Calculated properties

sinoite (Si2ON2) | HSE06 hybrid DFT | theoretical band gap 6.68 eV
spinel Mn2CoO4, transition: Néel | r²SCAN+U fit to orders | paramagnetic Curie temperature θp by total-energy mapping of magnetic orders -329 K
fluorite-type BaF2 (3 3 1) | r2SCAN meta-GGA | specific surface energy 0.45 J/m2; vs experiment: BaF2 (Fm-3m): surface energy 0.28 J/m² (single crystal, solid-vapour)
Tl3S2 in Pm, no. 6 | HSE06 hybrid DFT | theoretical band gap 0.47 eV